First-principles data

PBEsol at r2SCAN's lattice run on zinc-blende AlAs in F-43m, Si on Al's site next to interstitial H, charge 0, C3v symmetry finished: H-Si bond distance at the defect in the 64-site cell with one k-point = 1.576 Å